Computed values

Formula; Case; Functional; Remark; Distance from the Cd atom to its nearest neighbour, F (charge +1) [Å]; Displacement of the Cd atom from the lattice site (charge +1) [Å]; Distance from the Cd atom to its nearest neighbour, F (charge 0) [Å]; Displacement of the Cd atom from the lattice site (charge 0) [Å]; Distance from the Cd atom to its nearest neighbour, F (charge -1) [Å]; Displacement of the Cd atom from the lattice site (charge -1) [Å]
rhombohedral AlF3; cadmium-for-aluminum substitution; DD-RSH-CAM; this charge state isn't settled; 1.95; 0.01; 1.94; 0.01; 2.10; 0.00